Calculated properties

Pd4Ni2Si3 (Amm2) by PBE (remark: doubtful: it includes the strain energy of another functional's geometry) -> formation enthalpy -0.63 eV/atom
BiLi2AsF12 (P-1) by RPBE -> formation enthalpy -2.26 eV/atom